* orthorhombic Co4 Ni1 Pt1 (Pmn2₁, no. 31), 2 + 2 superlattice: r²SCAN (remark: doubtful: it includes the strain energy of another functional's geometry) energy of formation -0.06 eV per atom
* V5Pd (P4/mmm): OFR2 energy of formation -0.09 eV per atom